Calculated properties

IrSn2 on top of AlGaN2(000-1) / r2SCAN with HSE06 band edges (remark: this method failed its lab check) / electron barrier height: 3.04 eV / hole barrier height: 1.15 eV
Tm on top of ZnSe(001) / r2SCAN / interfacial energy γ: -2.98 J m-2
ZrB2 on top of diamond(110) / r2SCAN with HSE06 band edges (remark: this method failed its lab check) / electron barrier height: 4.18 eV / hole barrier height: 1.12 eV
hexagonal CrSb(10-10)/hexagonal NbN(10-11) junction / r2SCAN+rVV10 / work of separation: 2.43 J m-2 / minimum distance across the interface d_min: 2.80 Å / CPD: 1.41 eV